First-principles data

formula  case  theory  remark  result
adsorbed P atom on RuAl(110) with mixed Al–Ru termination  P areal density 1.3 nm⁻², minimum-energy site  r2SCAN+rVV10 on rescaled rev-vdW-DF2 geometries  the same calculation in rev-vdW-DF2 missed its lab check on pure metals; the slab may have a lower magnetic state  E_ad of P with μ_P = E(PH3) − (3/2) E(H2) (gas-phase molecules, negative if exothermic) -2.17 eV
one CO molecule on suspended monolayer h-BN containing an 16-atom pore of four rings fused as in pyrene, edged by 10 atoms each terminated with one H  relaxed defect has inequivalent sides, one taken as the top  r2SCAN+rVV10  r2SCAN+rVV10 missed its lab check on the few such cases measured  adsorption energy in the physisorption well on the upper side, negative if bound -0.142 eV; E_b for crossing the sheet from the upper-side physisorption well 0.033 eV
bare A face of GaAs(111) reconstructed with 2×2 periodicity  reaction InCl(g) → InCl* (adsorption of a growth species), cell cross-section 1.66 nm² parallel to the surface  r2SCAN+rVV10  not checked against measurements  E_ad (< 0 for a bound adsorbate) -0.65 eV
atomic Si on the Nb(110) surface  1.6 Si atoms/nm², most stable site  r2SCAN+rVV10 on rescaled rev-vdW-DF2 geometries  the same calculation in rev-vdW-DF2 missed its lab check on pure metals  adsorption energy of Si relative to elemental solid Si, negative if exothermic -0.51 eV
bare A face of InP(111) reconstructed with 2×2 periodicity  reaction As2(g) → As2* (adsorption of a growth species), cell cross-section 1.80 nm² parallel to the surface  rev-vdW-DF2//r2SCAN+rVV10  not checked against measurements  E_ad (< 0 for a bound adsorbate) -1.29 eV